First-principles data

Compound & Space group & System & Theory & Separation of the zirconium–carbon neighbours most extended by the load when sheared to 17.5% strain [Å] & Separation of the zirconium–carbon neighbours most extended by the load when sheared to 21% strain [Å] & Separation of the zirconium–carbon neighbours most extended by the load when sheared to 24.5% strain [Å] & Separation of the zirconium–carbon neighbours most extended by the load when sheared to 28% strain [Å] & Separation of the zirconium–carbon neighbours most extended by the load when sheared to 31.5% strain [Å] \\
\hline
ZrC & Fm-3m & in shear on (001) along [110], other stresses relaxed & r2SCAN & 2.415 & 2.445 & 2.484 & 2.527 & 2.575 \\